Within r²SCAN, Sc3ON in Fddd is found to have a shear elastic modulus of 86 GPa and a Young's modulus (Y) of 213 GPa.

Within r²SCAN, K5Na2LiSi8 in Pbca is found to have a magnetic moment of 0.00 Bohr magnetons per atom.

Within r²SCAN, TmZnGa in P63mc is found to have a logarithmic moment ω_log of the Eliashberg spectral function at the r2SCAN level of 15.2 meV and a λ⟨ω²⟩ (r2SCAN) of 30 meV².

BiAsSe2S in R3m was studied in r2SCAN with spin-orbit coupling, where its r2SCAN spin splitting at the valence band maximum equals 150 meV, its r²SCAN linear spin-splitting constant α_VBM equals 1.96 eV Å, its relative weight of the Rashba component in the r2SCAN valence-band-edge spin texture equals 100 %, its fraction of the valence-band-edge spin texture along a single axis (r2SCAN) equals 50 % and its r²SCAN-calculated overall uniaxial share of spin polarisation at the valence band edge equals 50 %.

Within Boltzmann equation in r2SCAN, KTiSiO4F in Pna21 (temperature: 300) is found to have a mean ratio of phonon line width to phonon frequency at 300 K (DFT-BTE, r2SCAN) of 2.44 % and an off-diagonal share of the lattice thermal conductivity at 300 K from r2SCAN Boltzmann transport of 42.02 %.

YFe3IrAs12 in R-3 (temperature: 300) was studied in Boltzmann equation in r2SCAN, where its average κ_L at 300 K (BTE, r2SCAN) equals 1.41 W/(m·K), its smallest principal value of the lattice thermal conductivity tensor at 300 K from the Boltzmann transport equation with r²SCAN equals 1.38 W/(m·K), its ratio of maximum to minimum directional lattice thermal conductivity at 300 K from the Boltzmann transport equation with the r2SCAN functional equals 1.06, its mean ratio of phonon line width to phonon frequency at 300 K (DFT-BTE, r2SCAN) equals 2.69 % and its off-diagonal share of the lattice thermal conductivity at 300 K from r2SCAN Boltzmann transport equals 19.18 %.

Within r²SCAN, Na2Ca2Bi3 in I213 is found to have a density of 5.57 g/cm^3, a signed distance to the hull of all other phases (positive above) of 141 meV/atom, an E_coh of 2.48 eV/atom and a Fermi-level density of states of 0.58 per eV per atom.

Within DD-r2SCANH with spin-orbit coupling, wurtzite GaN in P63mc is found to have an E_g^dir − E_g (DD-r2SCANH) of 0.00 eV.